Simulation summary

PET-MAD-S 1.6 (machine-learned potential) gives cubic K3Sb [Fm-3m] (on the lattice of K3Bi) a lowest zone-center optical phonon frequency (negative if imaginary) of 50.98 cm-1. SevenNet-l3i5 (machine-learned potential) predicts that InSc4YN6 [C2, monoclinic] has a lowest zone-center optical phonon frequency (negative if imaginary) of 134.6 cm-1. PBE+D3(BJ) predicts that 1T-tin diselenide (+2% uniaxial strain along [1-100], other dimensions held) has a lowest zone-center optical phonon frequency (negative if imaginary) of 121.3 cm-1. DFT-LDA predicts that AlGaNP [P3m1, trigonal] (-2.4% uniaxial strain along [11-20]) has a lowest zone-center optical phonon frequency (negative if imaginary) of 111.7 cm-1. SevenNet-l3i5 (machine-learned potential) predicts that TiHfSr2O6 [Pmm2, orthorhombic] has a lowest zone-center optical phonon frequency (negative if imaginary) of -153.3 cm-1. GGA-PBE gives an isolated sheet of tungsten ditelluride (+3% biaxial strain in its plane) a lowest zone-center optical phonon frequency (negative if imaginary) of 117.4 cm-1. GGA-PBE gives Mg2PBr [P3m1, trigonal] a lowest zone-center optical phonon frequency (negative if imaginary) of 66.50 cm-1. PET-OMat-S+D3(BJ) (machine-learned potential) gives a sheet of HfNI (+1% biaxial strain in its plane) a lowest zone-center optical phonon frequency (negative if imaginary) of 61.12 cm-1. PET-OMat-S (machine-learned potential) gives AgTa2 [I4/mcm, tetragonal] a lowest zone-center optical phonon frequency (negative if imaginary) of 32.33 cm-1. GFN1-xTB (tight binding) predicts that AlGa2As3 [P3m1, trigonal] (+1.5% biaxial strain in the (0001) plane) has a lowest zone-center optical phonon frequency (negative if imaginary) of 44.52 cm-1. GFN1-xTB (tight binding) predicts that GeSi5 [Imm2, orthorhombic] (+3% uniaxial strain along [001]) has a lowest zone-center optical phonon frequency (negative if imaginary) of 101.6 cm-1. GFN1-xTB (tight binding) gives PbSi2N4 [I-42d, tetragonal] a lowest zone-center optical phonon frequency (negative if imaginary) of 86.55 cm-1. PET-OMat-S (machine-learned potential) gives rutile tin dioxide a lowest zone-center optical phonon frequency (negative if imaginary) of -60.23 cm-1. PET-OMat-S (machine-learned potential) gives GaInP2 [P3m1, trigonal] (-0.8% biaxial strain in the (0001) plane) a lowest zone-center optical phonon frequency (negative if imaginary) of 59.29 cm-1. MACE-MPA-0 (machine-learned potential) predicts that VTiC [R3m, rhombohedral] has a lowest zone-center optical phonon frequency (negative if imaginary) of 204.7 cm-1. GGA-PBEsol predicts that InAuCu2 [F-43m, cubic] has a lowest zone-center optical phonon frequency (negative if imaginary) of 102.8 cm-1. GGA-PBEsol gives HgZnS2 [P3m1] (-0.5% biaxial strain in the (10-10) plane) a lowest zone-center optical phonon frequency (negative if imaginary) of 37.43 cm-1. SevenNet-0 (machine-learned potential) predicts that Ga6P4AsSb [Cm, monoclinic] has a lowest zone-center optical phonon frequency (negative if imaginary) of 50.52 cm-1. PET-OMat-S (machine-learned potential) predicts that anatase TiO2 [I41/amd] (+1.5% shear strain between [100] and [001]) has a lowest zone-center optical phonon frequency (negative if imaginary) of 100.7 cm-1. DFT-LDA gives SiWO4 [Cmmm, orthorhombic] (on the lattice of SiGeO4) a lowest zone-center optical phonon frequency (negative if imaginary) of -186.6 cm-1. GGA-PBEsol gives Ru2Mg [Fd-3m, cubic] a lowest zone-center optical phonon frequency (negative if imaginary) of -93.28 cm-1. PET-OMAD-S (machine-learned potential) gives MoZrCN [R3m, rhombohedral] a lowest zone-center optical phonon frequency (negative if imaginary) of 164.3 cm-1. PET-OMAD-S (machine-learned potential) predicts that InScLaN3 [Imm2, orthorhombic] (remark: doubtful: it relaxed to a cell whose proportions differ from the given one's by over 8%) has a lowest zone-center optical phonon frequency (negative if imaginary) of 63.93 cm-1. optB88-vdW gives GeSe2 [P-3m1] a lowest zone-center optical phonon frequency (negative if imaginary) of 105.3 cm-1.